With one-shot HSE06 on r²SCAN+rVV10 orbitals and geometries, we obtain for a substrate-free ultrathin HfO₂ film (polar orthorhombic Pmn21 parent phase, (101) orientation, 6 cation layers) (Miller indices based on a 3.4 × 5.1 × 3.8 Å unit cell, unpassivated, surfaces named according to the polarization before relaxation) (remark: not checked against measurements; the film left that phase as it relaxed, and what it became depends on the search) a slab energy in excess of the bulk crystal divided by the total area of both surfaces of 1.106 J m-2 and an E_rel (reference: bulk monoclinic P21/c) of 437.0 meV per cation.